First-principles data

We ran HSE06 on GaZnZr (C2/m) and found that its theoretical band-gap energy is 0.0 eV.
We ran HSE12 on AlBN2 (Cm) and found that its theoretical band-gap energy is 4.0 eV.